Calculated properties

Task: estimate the rev-vdW-DF2//r2SCAN+rVV10 result for the reaction O-H* + O-SiI3* → (O)2SiI2* + HI (later ligand exchange; following O-H* + SiI4 → O-SiI3* + HI; the grafted Si is bonded to one O of the surface) on amorphous SiO2 with 4.1 OH per nm² (1.45 nm² cell) (remark: not checked against measurements; one patch of a glass that a learned potential made).
Answer: overall reaction energy, products separated 0.38 eV, ΔE_rxn (adsorbed products, before desorption) 0.08 eV and product desorption energy 0.30 eV

Q: What does r2SCAN+rVV10 give for the band of the Si-O stretch of O bonded to Hf and Si (one mode per cell) at the reacting site after the step O-H* + Si2Cl6 → O-Si(SiCl3)Cl2* + HCl (SiCl3 = trichlorosilyl) on hydroxylated (-111)-oriented monoclinic HfO2 surface with 2.3 × 10¹⁴ terminal and 2.3 × 10¹⁴ bridging OH per cm² (computational cell 1.3 nm² in area) (remark: the product may have lower forms)?
A: The mean length of the bonds involved in the stretch is 1.641 Å and the interatomic force constant along the bond axis, from the Cartesian Hessian is 23.5 eV/Å².